Q: What does r²SCAN give for CuSn2 [Pnma]?
A: The cell volume per atom is 21.4 Å³ per atom.